Simulation summary

Compound; Symmetry; Functional; Result
MnSb2O6; P321; r2SCAN+U; "manganese 3d occupation number per atom 5.1; DOS-weighted average of E − E_VBM over occupied Mn 3d states -2.06 eV; antimony 5s occupation number per atom 0.7; DOS-weighted average of E − E_VBM over occupied Sb 5s states -9.33 eV; antimony 5p occupation number per atom 1.1; DOS-weighted average of E − E_VBM over occupied Sb 5p states -5.89 eV"
Y3Si; Pnma; r²SCAN; "yttrium 4d occupation number per atom 2.0; centroid of the occupied Y 4d PDOS (EF = 0) -1.30 eV; silicon 3p occupation number per atom 3.3; centroid of the occupied Si 3p PDOS (EF = 0) -2.19 eV"